| formula | system | functional | result |
|---|---|---|---|
| the gas-phase oxidative addition Ir(hfac)(CO) + NH3 → IrH(hfac)(NH2)(CO) | hfac: hexafluoroacetylacetonate | ωB97X-D3(BJ) | net charge on the Ir atom in reactant 1 by Hirshfeld partitioning 0.16 e; reacting N-H bond distance in reactant 2 1.01 angstrom; Mayer bond order in reactant 2 of the N–H bond involved in the reaction 1.00; nitrogen partial charge in reactant 2 (Hirshfeld scheme) -0.33 e |
| gas-phase oxidative addition Ir(EtCp) + H2O → IrH(EtCp)(OH) | - | ωB97X-D3(BJ) | net charge on the Ir atom in reactant 1 by Hirshfeld partitioning 0.04 e; reacting O-H bond distance in reactant 2 0.96 angstrom; Mayer bond order in reactant 2 of the O–H bond involved in the reaction 1.00; oxygen partial charge in reactant 2 (Hirshfeld scheme) -0.33 e |
| gas-phase oxidative addition of HCl to IrCl(CO)2 to form IrHCl2(CO)2 | - | ωB97X-D3(BJ) | net charge on the Ir atom in reactant 1 by Hirshfeld partitioning 0.11 e; reacting Cl-H bond distance in reactant 2 1.28 angstrom; Mayer bond order in reactant 2 of the Cl–H bond involved in the reaction 0.99; chlorine partial charge in reactant 2 (Hirshfeld scheme) -0.13 e |
| gas-phase activation of SiH4 by Ir(Me-amd)(CO) to give the oxidative addition product IrH(Me-amd)(SiH3)(CO) | Me-amd: N,N'-dimethylacetamidinate | ωB97X-D3(BJ) | net charge on the Ir atom in reactant 1 by Hirshfeld partitioning 0.06 e; reacting Si-H bond distance in reactant 2 1.48 angstrom; Mayer bond order in reactant 2 of the Si–H bond involved in the reaction 0.96; silicon partial charge in reactant 2 (Hirshfeld scheme) 0.29 e |
| gas-phase oxidative addition of Si2H6 to IrCl(CO)2 to form Ir(SiH3)2Cl(CO)2 | - | ωB97X-D3(BJ) | net charge on the Ir atom in reactant 1 by Hirshfeld partitioning 0.11 e; length of the Si-Si bond of the second reactant that undergoes reaction 2.33 angstrom; Si-Si Mayer bond order (reacting bond, second reactant) 0.95; Hirshfeld partial charge on Si at the reaction site of the second reactant 0.2 e |
| the gas-phase oxidative addition Ir(MeCp) + SiH2Cl2 → Ir(SiH2Cl)(MeCp)Cl | - | ωB97X-D3(BJ) | net charge on the Ir atom in reactant 1 by Hirshfeld partitioning 0.03 e; reacting Si-Cl bond distance in reactant 2 2.04 angstrom; Mayer bond order in reactant 2 of the Si–Cl bond involved in the reaction 1.18; silicon partial charge in reactant 2 (Hirshfeld scheme) 0.35 e |